At the r2SCAN meta-GGA level, AgAlTe2 [Amm2] shows a formation energy of -0.3 eV/atom.
At the HSE06 hybrid DFT level, SrCaNI [P-6m2, No. 187] shows a bulk modulus of 49 GPa.
According to r2SCAN meta-GGA, Sr4As2ClBr [P-1] (P-1 order) has a hole mass (harmonic mean over directions) of 0.706 m_e and an energy relative to the P2/m order of -0.292 meV/atom.
At the DFT-LDA level, ordered Mo<sub>0.5</sub>W<sub>0.5</sub>Ir<sub>3</sub>Ge<sub>4</sub> [R3, No. 146] (at 12 GPa) shows a density of states within about 0.4 eV of the Fermi level of 0.511 states/eV per atom.